First-principles data

HSE06 hybrid DFT run on zircon-type ZrSiO₄, Y_Zr-Y_Zr complex, charge -1, spin 1/2, about Cs symmetry, nucleus: Si with 4 O at 1.58 to 1.68 Å, 1.68 Å from the atom with the most spin (remark: the isotropic part lacks core polarization) finished: ²⁹Si isotropic hyperfine coupling constant = 29.2 MHz, anisotropic part b of the silicon-29 hyperfine interaction (where A∥ = a + 2b) = -1.09 MHz